Simulation summary

## low-density a-InGaZnO4 (ρ = 4.75 g/cm³), O atom (bonded to 1 In, 1 Ga and 2 Zn; to 1 In, 1 Ga and 1 Zn without the defect; 3.09 Å from the defect) at interstitial H (charge -1; as H on metal; nearest metals Ga at 1.6 Å, In at 2.6 Å, Zn at 2.7 Å, In at 3.4 Å and Ga at 3.6 Å)
r2SCAN results
remark: not checked against measurements; a learned potential made the glass; usually not the lowest form at this charge; without the cell's charged background, about 0.2 eV higher per unit of positive charge; with the core hole its sign may differ
O 1s binding energy shift in the initial-state approximation, relative to the O mean in the pristine film: -0.17 eV
initial-state O 1s core-level shift (CLS) from the same atom's binding energy in the pristine structure: -0.08 eV